compound & case & method & remark & result \\
\hline
the aqueous cleavage of the Si-N bond of Si(OH)3-NHCH3 (a cluster model of SiCN) by OH⁻ & 3 further explicit waters, etchant at 1 mol/L, associative path & ωB97M-V/C-PCM//B3LYP-D4 & this method missed its lab check; ωB97M-V's Si-N barriers are far below those from measured etch rates & Gibbs energy barrier at 25 °C (largest rise from the reactants or any minimum reached first) 50.1 kJ/mol; log10 of the Eyring rate per bond in s⁻¹ (25 °C, 1 mol/L of etchant) 4.0 \\
Si–Si bond rupture in aqueous medium with F⁻ as the etching species (silicon represented by the cluster Si(SiH$_3$)$_2$(OH)–SiH$_3$) & 4 further explicit waters, etchant at 1 mol/L, an alternative to the lowest path found, associative path & ωB97M-V/C-PCM//B3LYP-D4 & this method missed its lab check & Gibbs energy barrier at 25 °C (largest rise from the reactants or any minimum reached first) 63.5 kJ/mol \\
aqueous-phase scission of the yttrium–oxygen bond in YCl$_2$(H$_2$O)-OY(OH)$_2$(H$_2$O) (a molecular model for Y$_2$O$_3$) by H$_2$O$_2$ (whose oxygen–oxygen bond stays intact) & 3 further explicit waters, etchant at 1 mol/L, an alternative to the lowest path found, a path on which the metal first binds the new group & ωB97M-V/SMD//B3LYP-D4 & this method missed its lab check; rough, as a constrained structure stands in for a saddle; the metal has fewer neighbors than in many solids, so may react far more easily than its film; the metal may hold too few waters; ωB97M-V's barriers on metals are below measured ones; forms with a further bridge, which can be much lower, were left out & Gibbs energy barrier at 25 °C (largest rise from the reactants or any minimum reached first) 51.6 kJ/mol \\
the aqueous cleavage of the Ge-Ge bond of GeH2(OH)-GeH3 (a cluster model of germanium) by HF2⁻ & 3 further explicit waters, etchant at 1 mol/L, an alternative to the lowest path found, associative path & r2SCAN-D4/SMD//B3LYP-D4 & this method missed its lab check; ωB97M-V's barriers for Ge and SiGe are far above those from measured etch rates & Gibbs energy barrier at 25 °C (largest rise from the reactants or any minimum reached first) 118.6 kJ/mol \\
wet-etch step in which aqueous OH⁻ breaks the Si-H bond of the silicon model cluster SiH(SiH$_3$)$_2$-H & 4 further explicit waters, etchant at 1 mol/L, an alternative to the lowest path found, associative path & ωB97M-V/SMD//B3LYP-D4 & this method missed its lab check & Gibbs energy barrier at 25 °C (largest rise from the reactants or any minimum reached first) 73.4 kJ/mol \\
hydrolytic cleavage in water of the silicon–bromine bond on a halogen-etched silicon surface modeled as a Si(SiH$_3$)$_3$–Br cluster & 3 further explicit waters, in pure water, associative path & ωB97M-V/C-PCM//B3LYP-D4 & this method missed its lab check; rough, as its top isn't a saddle & Gibbs energy barrier at 25 °C (largest rise from the reactants or any minimum reached first) 27.6 kJ/mol; log10 of the Eyring rate per bond in s⁻¹ (25 °C, in pure water) 8.0 \\
Zr–O bond-breaking reaction between OH⁻ and Zr(OH)$_3$-OSi(OH)$_3$ (zirconium silicate in the cluster approximation) under aqueous conditions & 3 further explicit waters, etchant at 1 mol/L, hydrolysis & LC-ωPBE-D3(BJ)/SMD//B3LYP-D4 & this method missed its lab check; the metal has fewer neighbors than in many solids, so may react far more easily than its film; the metal may hold too few waters; ωB97M-V's barriers on metals are below measured ones; forms with a further bridge, which can be much lower, were left out & Gibbs energy barrier at 25 °C (largest rise from the reactants or any minimum reached first) 46.7 kJ/mol; log10 of the Eyring rate per bond in s⁻¹ (25 °C, 1 mol/L of etchant) 4.6 \\
attack of aqueous HF that severs the Zn–O bond of Zn(OH)(H$_2$O)$_2$–OZn(OH)(H$_2$O)$_2$ (a molecular model of indium, gallium, zinc or tin oxides such as IGZO or ITO) & 3 further explicit waters, etchant at 1 mol/L, a path on which the metal first binds the new group & PBE0-D3(BJ)/SMD//B3LYP-D4 & this method missed its lab check; the metal has fewer neighbors than in many solids, so may react far more easily than its film; the metal may hold too few waters; ωB97M-V's barriers on metals are below measured ones; forms with a further bridge, which can be much lower, were left out & Gibbs energy barrier at 25 °C (largest rise from the reactants or any minimum reached first) 43.9 kJ/mol; log10 of the Eyring rate per bond in s⁻¹ (25 °C, 1 mol/L of etchant) 5.1 \\